Simulation summary

When wurtzite CdSe (P6_3mc) is calculated with r2SCAN+rVV10, the enthalpy of formation is -0.73 eV/atom. When it is measured, the formation enthalpy is -136.6 kJ/mol (α, 298.15 K, emf).
When Y2Mo3Pb4 (Immm) is calculated with DFT-r2SCAN, the enthalpy of formation is -0.12 eV/atom.